Calculated properties

Task: estimate the r2SCAN result for Mg2Y2Au2AgZn (P-4m2, no. 115).
Answer: density ρ 8.090 g/cm3, average nearest-neighbor distance 2.972 Å, a-axis lattice constant 4.862 Å, lattice constant c 6.890 Å and mean distance between the yttrium site and the 8 closest atoms 2.980 Å

Q: What does r2SCAN give for BaSr2In4O9 (R32, no. 155)?
A: The density ρ is 6.368 g/cm3, the average nearest-neighbor distance is 2.228 Å, the a-axis lattice constant is 5.826 Å, the lattice constant c is 24.37 Å and the mean nearest-neighbour (NN) distance of strontium for a coordination number of 3 is 2.560 Å.

Task: estimate the PBEsol result for Li3Ag3Sb2O8 (R3, no. 146).
Answer: density ρ 5.693 g/cm3, average nearest-neighbor distance 1.995 Å, a-axis lattice constant 8.564 Å, lattice constant c 9.862 Å, mean nearest-neighbour (NN) distance of silver for a coordination number of 4 2.338 Å and mean nearest-neighbour (NN) distance of lithium for a coordination number of 4 2.091 Å

Q: What does r2SCAN give for ScInO2 (P63/mmc)?
A: The density ρ is 5.694 g/cm3, the average nearest-neighbor distance is 2.296 Å, the a-axis lattice constant is 3.171 Å, the lattice constant c is 12.84 Å and the mean distance between the oxygen site and the 3 closest atoms is 2.124 Å.